Computed values

According to PBEsol, tetragonal Sn2CuIn (P4/mmm) has an enthalpy of formation of 0.20 eV atom⁻¹.
At the HSE06 level, rhombohedral Cd2HgCu2S5 (R3m) shows an enthalpy of formation of -0.31 eV atom⁻¹.
At the PET-OMAD-S (machine-learned potential) level, hexagonal ZrGaSi (P-6m2) shows an enthalpy of formation of -0.47 eV atom⁻¹.
According to PBEsol, ScAu2Sn (I4/mmm) has an enthalpy of formation of -0.62 eV atom⁻¹.
According to PBEsol, hexagonal Hf3N (P6322) has an enthalpy of formation of -1.03 eV atom⁻¹.
According to optPBE-vdW, monoclinic YInGaAlAs4 (Pm) has an enthalpy of formation of -0.48 eV atom⁻¹.
According to r2SCAN+D3(BJ), monoclinic magnesium metagermanate (P21/m) has an enthalpy of formation of -2.33 eV atom⁻¹. Experimentally, MgGeO3 (phase not stated) has a formation enthalpy of -1208.3 kJ/mol (298 K).
At the PBEsol level, tetragonal LaMn2AlGaB (P4mm) shows an enthalpy of formation of -0.39 eV atom⁻¹.
According to mBEEF, tetragonal RbAgBr2 (P4/nmm) has an enthalpy of formation of -1.27 eV atom⁻¹.
At the PET-MAD-S 1.6 (machine-learned potential) level, trigonal Fr6Te2SeS (P3) shows an enthalpy of formation of -1.07 eV atom⁻¹.
According to SCAN, HfPtCu4 (F-43m) has an enthalpy of formation of -0.46 eV atom⁻¹.
According to HSE06+D3(BJ), monoclinic W3MoS7O (Pm) has an enthalpy of formation of -1.09 eV atom⁻¹.
At the HSE06 level, CsCl-type LuZn (remark: doubtful: it includes the strain energy of another functional's geometry) shows an enthalpy of formation of -0.36 eV atom⁻¹.
At the PET-OMat-S (machine-learned potential) level, orthorhombic Hf2TiN (Immm) shows an enthalpy of formation of -0.94 eV atom⁻¹.
At the r2SCAN+SOC level, tetragonal MgZrCu (P4/nmm) shows an enthalpy of formation of -0.11 eV atom⁻¹.
At the PET-MAD-S 1.6 (machine-learned potential) level, trigonal Mg3Hg2ZnTe6 (P3m1) shows an enthalpy of formation of -0.70 eV atom⁻¹.
According to r2SCAN, trigonal RuMo3C2N2 (P-3m1) has an enthalpy of formation of -0.21 eV atom⁻¹.
According to vdW-DF-cx, tetragonal Zr4GaSi (I422) (remark: doubtful: it includes the strain energy of another functional's geometry) has an enthalpy of formation of -0.66 eV atom⁻¹.
According to PBEsol, tetragonal Ti4TaAg3Al2 (P4mm) has an enthalpy of formation of -0.12 eV atom⁻¹.
According to vdW-DF-C09, orthorhombic MgHgO2 (Pmmn) (remark: doubtful: it includes the strain energy of another functional's geometry) has an enthalpy of formation of -1.69 eV atom⁻¹.
At the optB88-vdW level, tetragonal Ag2AuTlTiS4 (P-42m) shows an enthalpy of formation of -0.63 eV atom⁻¹.
According to vdW-DF2, tetragonal LaCuSi3 (I4mm) has an enthalpy of formation of -0.18 eV atom⁻¹.
At the HSE06 level, tetragonal ScZr2Al (I4/mmm) (remark: doubtful: it includes the strain energy of another functional's geometry) shows an enthalpy of formation of -0.25 eV atom⁻¹.
At the BLYP level, orthorhombic cadmium aluminum selenide (Cccm) shows an enthalpy of formation of -0.76 eV atom⁻¹.